Simulation summary

## amorphous In-Ga oxide (In:Ga = 1:5), Ga atom (neighbours O at 1.88, 1.90, 1.94, 1.95 and 1.96 Å; nearest metal Ga at 2.91 Å; 2.62 Å from the defect) at interstitial H (charge +1; as a hydroxyl; nearest metals Ga at 2.3 Å, Ga at 2.5 Å, Ga at 2.6 Å, Ga at 2.7 Å and Ga at 2.9 Å)
r2SCAN results
remark: such values missed their lab check; a learned potential made the glass
⁷¹Ga NMR quadrupolar coupling parameter C_Q: 20.3 MHz
electric-field-gradient (EFG) asymmetry η: 0.35

## glassy Ga<sub>2</sub>O<sub>3</sub>, Ga atom (bonded to 4 O; 3.36 Å from the defect) at an O vacancy holding one H (charge +1; as H on metal; the missing O was bonded to 3 Ga; nearest metals Ga at 1.9 Å, Ga at 1.9 Å, Ga at 2.2 Å, Ga at 3.2 Å and Ga at 3.4 Å)
r2SCAN results
remark: such values missed their lab check; a learned potential made the glass
⁷¹Ga NMR quadrupolar coupling parameter C_Q: 21.1 MHz
electric-field-gradient (EFG) asymmetry η: 0.43